Sn2NbLa (Pmmm, #47) by r²SCAN => density 7.20 g/cm³, energy above competing phases 78 meV/atom, cohesive energy 4.75 eV/atom, states at Fermi level 0.75 per eV per atom
LiHgIn3Bi4 (P-43m), (110) surface by r²SCAN+rVV10 => surface energy 0.39 J/m²
NiMg2P2 (P3, #143) by r²SCAN+rVV10 => volume 17.5 Å³ per atom
RhAlBaO4 (R-3m, #166) by r²SCAN => volume 14.5 Å³ per atom